{"formula": "V2AlC", "sg": "P63/mmc", "case": "slip by 1/3[11-20] on (0001), between atomic planes 2.16 Å apart", "xc": "PBEsol on r2SCAN geometries", "remark": "not checked against measurements", "unstable stacking fault energy (also relaxed sideways) [mJ/m²]": 1011}
{"formula": "cubic NiAl (nickel monoaluminide)", "sg": "Pm-3m", "case": "[001](110) slip, ε_xx = ε_yy = −2%, with x and y in the plane", "xc": "PBEsol on r2SCAN geometries", "remark": "not checked against measurements", "unstable stacking fault energy (relaxed only along the normal) [mJ/m²]": 1267}
{"formula": "cubic Rh (rhodium)", "sg": "Fm-3m", "case": "1/6[11-2](111) slip, 3% compressive strain normal to the plane, including the work done against the constant normal stress", "xc": "r2SCAN", "remark": "not checked against measurements", "unstable stacking fault energy (relaxed only along the normal) [mJ/m²]": 597, "fraction of the slip at the energy's maximum (relaxed only along the normal)": 0.55, "greatest restoring stress (relaxed only along the normal) [GPa]": 11.26, "fault energy after the whole slip (relaxed only along the normal) [mJ/m²]": 241}
{"formula": "cubic Ge (germanium)", "sg": "Fd-3m", "case": "1/2[1-10](111) slip, shuffle set, 3% compressive strain normal to the slip plane, including work against the constant normal stress", "xc": "HSE06 on r2SCAN geometries", "remark": "not checked against measurements", "unstable stacking fault energy (relaxed only along the normal) [mJ/m²]": 1637}
{"formula": "cubic CoSi2 (cobalt disilicide)", "sg": "Fm-3m", "case": "1/2[1-10](110) slip, interlayer distance across the slip plane: 1.88 Å", "xc": "RPBE on r2SCAN geometries", "remark": "not checked against measurements", "unstable stacking fault energy (also relaxed sideways) [mJ/m²]": 1060}
{"formula": "cubic InP (indium phosphide)", "sg": "F-43m", "case": "1/6[11-2](111) slip, glide set, 3% compressive strain normal to the slip plane, including the work done against the constant normal stress", "xc": "LDA on r2SCAN geometries", "remark": "not checked against measurements", "unstable stacking fault energy (relaxed only along the normal) [mJ/m²]": 1291, "fault energy after the whole slip (relaxed only along the normal) [mJ/m²]": 29.7}
{"formula": "cubic AlAs (aluminum arsenide)", "sg": "F-43m", "case": "1/6[11-2](111) slip, glide set, n-type, free carriers 10×10²⁰ /cm³", "xc": "HSE06 on r2SCAN geometries", "remark": "not checked against measurements", "unstable stacking fault energy (relaxed only along the normal) [mJ/m²]": 1335, "fault energy after the whole slip (relaxed only along the normal) [mJ/m²]": 53.0}
{"formula": "cubic BN (boron nitride)", "sg": "F-43m", "case": "1/6[11-2](111) slip, glide set, p = 10×10²⁰ cm⁻³", "xc": "LDA on r2SCAN geometries", "remark": "not checked against measurements", "unstable stacking fault energy (relaxed only along the normal) [mJ/m²]": 3311, "fault energy after the whole slip (relaxed only along the normal) [mJ/m²]": 187}
{"formula": "PbTe", "sg": "Fm-3m", "case": "slip by 1/2[110] on (001), between atomic planes 3.27 Å apart", "xc": "PBEsol on r2SCAN geometries", "remark": "not checked against measurements", "unstable stacking fault energy (relaxed only along the normal) [mJ/m²]": 333}
{"formula": "cubic BAs (boron arsenide)", "sg": "F-43m", "case": "1/2[1-10](111) slip, shuffle set, 3% compressive strain normal to the slip plane, including work against the constant normal stress", "xc": "PBEsol on r2SCAN geometries", "remark": "not checked against measurements", "unstable stacking fault energy (also relaxed sideways) [mJ/m²]": 2863}
{"formula": "cubic GaSb (gallium antimonide)", "sg": "F-43m", "case": "1/6[11-2](111) slip, glide set, 3% tensile strain normal to the slip plane, including the work done against the constant normal stress", "xc": "HSE06 on r2SCAN geometries", "remark": "not checked against measurements; the cell has little or no gap", "unstable stacking fault energy (relaxed only along the normal) [mJ/m²]": 1036, "fault energy after the whole slip (relaxed only along the normal) [mJ/m²]": 43.4}
{"formula": "tetragonal WSi2 (tungsten disilicide)", "sg": "I4/mmm", "case": "1/2[1-11](110) slip, glide-plane interlayer distance 2.20 Å, compressed 3% perpendicular to the slip plane, enthalpy at that constant normal stress", "xc": "r2SCAN", "remark": "not checked against measurements", "unstable stacking fault energy (also relaxed sideways) [mJ/m²]": 2395, "fraction of the slip at the energy's maximum (also relaxed sideways)": 0.73}